First-principles data

| Formula | Symmetry | Method | Remark | Formation energy [eV per atom] | expt. |
|---|---|---|---|---|---|
| Sr2HfTiO6 | I4/m | WC | doubtful: it includes the strain energy of another functional's geometry | -3.3 | - |
| O4 Se1 Zn1 | P2/c | PBE | - | -0.7 | O4 Se1 Zn1 (phase not stated): formation enthalpy -664.73 kJ/mol (298.15 K, solution calorimetry) |
| ordered Mg0.75Zn0.25S | Pm-3m | SevenNet-l3i5 (machine-learned potential) | - | -1.2 | - |
| Ge1 O3 Zr1 | Amm2 | PBEsol | - | -2.4 | - |
| Fe1 Ga1 O4 Zn1 | Imma | PBE+U | - | -2.0 | - |
| Ge1 O6 Si2 | C2 | LDA | doubtful: it includes the strain energy of another functional's geometry | -2.6 | - |
| Ga2BAsSb2 | I-4m2 | PBEsol | - | 0.4 | - |
| Zr3SnS8 | Imm2 | r²SCAN+D3(BJ)-ATM | - | -1.3 | - |